Ti$_{4}$Ru$_{5}$Sn (P4/mmm) | r2SCAN | mean Bader basin volume (Ti): 9.1 Å³ | mean Bader basin volume (Ru): 19.2 Å³ | mean Bader basin volume (Sn): 15.2 Å³
KMnP$_{4}$O$_{12}$ (C2/m) | r2SCAN+U | mean Bader basin volume (K): 20.5 Å³ | mean Bader basin volume (Mn): 7.7 Å³ | mean Bader basin volume (P): 2.9 Å³ | mean Bader basin volume (O): 16.6 Å³
Y8Si3PTe3 (R-3m) | r2SCAN+rVV10 | mean Bader basin volume (Y): 19.3 Å³ | mean Bader basin volume (Si): 36.4 Å³ | mean Bader basin volume (P): 32.4 Å³ | mean Bader basin volume (Te): 41.4 Å³
La2YMnS5 (Cmc21) | r2SCAN | mean Bader basin volume (La): 21.4 Å³ | mean Bader basin volume (Y): 14.3 Å³ | mean Bader basin volume (Mn): 12.6 Å³ | mean Bader basin volume (S): 26.8 Å³
BaMn2(P2O7)2 (P-1) | r2SCAN+U | mean Bader basin volume (Ba): 25.0 Å³ | mean Bader basin volume (Mn): 7.8 Å³ | mean Bader basin volume (P): 2.8 Å³ | mean Bader basin volume (O): 15.4 Å³
TiCuAuGa (F-43m) | r2SCAN | mean Bader basin volume (Ti): 10.2 Å³ | mean Bader basin volume (Cu): 12.7 Å³ | mean Bader basin volume (Au): 21.3 Å³ | mean Bader basin volume (Ga): 15.9 Å³
C$_{14}$H$_{10}$O$_{4}$ (P2/c) | r2SCAN+rVV10 | mean Bader basin volume (C): 9.6 Å³ | mean Bader basin volume (H): 5.4 Å³ | mean Bader basin volume (O): 17.1 Å³
AgIrF5 (C2/c) | r2SCAN | mean Bader basin volume (Ag): 19.7 Å³ | mean Bader basin volume (Ir): 12.7 Å³ | mean Bader basin volume (F): 14.4 Å³
La$_{11}$Zn$_{4}$In$_{9}$ (Cmmm) | r2SCAN | mean Bader basin volume (La): 25.9 Å³ | mean Bader basin volume (Zn): 23.7 Å³ | mean Bader basin volume (In): 34.0 Å³
CaYNb$_{2}$O$_{7}$ (Imma) | r2SCAN | mean Bader basin volume (Ca): 11.8 Å³ | mean Bader basin volume (Y): 12.5 Å³ | mean Bader basin volume (Nb): 9.7 Å³ | mean Bader basin volume (O): 13.6 Å³
CoPtTaO$_{6}$ (P4$_{2}$nm) | r2SCAN+U | mean Bader basin volume (Co): 7.3 Å³ | mean Bader basin volume (Pt): 12.3 Å³ | mean Bader basin volume (Ta): 8.9 Å³ | mean Bader basin volume (O): 10.9 Å³
HfTaC$_{2}$ (R-3m) | r2SCAN | mean Bader basin volume (Hf): 10.8 Å³ | mean Bader basin volume (Ta): 10.9 Å³ | mean Bader basin volume (C): 12.6 Å³
Mg4CoO5 (P-1) | r2SCAN+U | mean Bader basin volume (Mg): 4.5 Å³ | mean Bader basin volume (Co): 8.9 Å³ | mean Bader basin volume (O): 13.4 Å³
Y2CoZn (Amm2) | r2SCAN | mean Bader basin volume (Y): 18.1 Å³ | mean Bader basin volume (Co): 26.6 Å³ | mean Bader basin volume (Zn): 25.2 Å³
CsSrTiI$_{6}$ (P1) | r2SCAN+U+rVV10 | mean Bader basin volume (Cs): 39.0 Å³ | mean Bader basin volume (Sr): 22.3 Å³ | mean Bader basin volume (Ti): 11.8 Å³ | mean Bader basin volume (I): 49.9 Å³
C12H12F5NO4Ti (P-1) | r2SCAN+rVV10 | mean Bader basin volume (N): 8.4 Å³ | mean Bader basin volume (H): 6.1 Å³ | mean Bader basin volume (Ti): 7.6 Å³ | mean Bader basin volume (C): 7.9 Å³ | mean Bader basin volume (O): 14.2 Å³ | mean Bader basin volume (F): 14.9 Å³
SrAu3Si (P4/nmm) | r2SCAN | mean Bader basin volume (Sr): 18.5 Å³ | mean Bader basin volume (Au): 25.1 Å³ | mean Bader basin volume (Si): 13.5 Å³
La$_{4}$MgAgZn$_{2}$ (R-3m) | r2SCAN | mean Bader basin volume (La): 27.2 Å³ | mean Bader basin volume (Mg): 22.2 Å³ | mean Bader basin volume (Ag): 31.4 Å³ | mean Bader basin volume (Zn): 30.6 Å³
YAgTe2 (P3m1) | r2SCAN+rVV10 | mean Bader basin volume (Ag): 24.4 Å³ | mean Bader basin volume (Y): 16.6 Å³ | mean Bader basin volume (Te): 42.2 Å³
LaRh$_{5}$SnP$_{2}$ (P4/mmm) | r2SCAN | mean Bader basin volume (La): 22.0 Å³ | mean Bader basin volume (Rh): 19.3 Å³ | mean Bader basin volume (Sn): 16.8 Å³ | mean Bader basin volume (P): 15.0 Å³
VMo$_{8}$ (I4/mmm) | r2SCAN | mean Bader basin volume (V): 10.9 Å³ | mean Bader basin volume (Mo): 15.9 Å³
Cs2AgGdBr6 (Fm-3m) | r2SCAN+rVV10 | mean Bader basin volume (Cs): 40.7 Å³ | mean Bader basin volume (Ag): 19.1 Å³ | mean Bader basin volume (Gd): 16.7 Å³ | mean Bader basin volume (Br): 39.0 Å³
NbPt$_{2}$Cu (P4/mmm) | r2SCAN | mean Bader basin volume (Nb): 12.5 Å³ | mean Bader basin volume (Pt): 18.1 Å³ | mean Bader basin volume (Cu): 10.6 Å³
Hg$_{3}$SnH$_{4}$ (P-1) | r2SCAN | mean Bader basin volume (Hg): 31.5 Å³ | mean Bader basin volume (Sn): 27.1 Å³ | mean Bader basin volume (H): 8.0 Å³
La$_{2}$NiRu (Amm2) | r2SCAN | mean Bader basin volume (La): 23.6 Å³ | mean Bader basin volume (Ni): 20.3 Å³ | mean Bader basin volume (Ru): 24.8 Å³
ScP$_{3}$O$_{9}$ (scandium metaphosphate) (Cc) | r2SCAN | mean Bader basin volume (Sc): 8.4 Å³ | mean Bader basin volume (P): 2.8 Å³ | mean Bader basin volume (O): 16.9 Å³
Mn$_{2}$FePd$_{5}$ (I4/mmm) | r2SCAN | mean Bader basin volume (Mn): 11.0 Å³ | mean Bader basin volume (Fe): 12.0 Å³ | mean Bader basin volume (Pd): 16.6 Å³
Zr$_{5}$Te$_{6}$ (P-3m1) | r2SCAN+rVV10 | mean Bader basin volume (Zr): 16.5 Å³ | mean Bader basin volume (Te): 33.6 Å³
MgZrGe (Pnma) | r2SCAN | mean Bader basin volume (Mg): 5.9 Å³ | mean Bader basin volume (Zr): 18.5 Å³ | mean Bader basin volume (Ge): 32.4 Å³
C10H18N2S2 (C2/c) | r2SCAN+rVV10 | mean Bader basin volume (C): 8.7 Å³ | mean Bader basin volume (H): 6.6 Å³ | mean Bader basin volume (N): 10.6 Å³ | mean Bader basin volume (S): 31.3 Å³
AgF (silver fluoride) (P-6m2) | r2SCAN | mean Bader basin volume (Ag): 16.7 Å³ | mean Bader basin volume (F): 11.6 Å³
Ba$_{2}$Au$_{3}$Sn (Imm2) | r2SCAN | mean Bader basin volume (Ba): 28.3 Å³ | mean Bader basin volume (Au): 31.6 Å³ | mean Bader basin volume (Sn): 31.5 Å³